First-principles data

| compound | space group | case | functional | result |
|---|---|---|---|---|
| PtLaSi | P2_13 | (210) facet | DFT-r2SCAN | work function 3.71 eV |
| NaBO2 | R-3c | - | r²SCAN (on a learned potential's structures, which DFT didn't relax again where its forces were small, with any size correction from that potential's own relaxations) | migration barrier for interstitial Cu along the easiest path 0.465 eV |